Compound  Symmetry  Case  Functional  Remark  Result
Co2MnSn  Fm-3m  interstitial Be  r²SCAN  sensitive to the k-mesh  E_bind (single Be interstitial) -2.77 eV
orthorhombic Zr4InN2  Cmcm, orthorhombic  Be interstitial  r²SCAN  -  E_bind (single Be interstitial) -2.56 eV; excess volume of the cell with one added Be atom over the pristine cell 9.0 Å3; total magnetic moment of the cell with one extra Be atom relative to the pristine cell 0.00 Bohr magnetons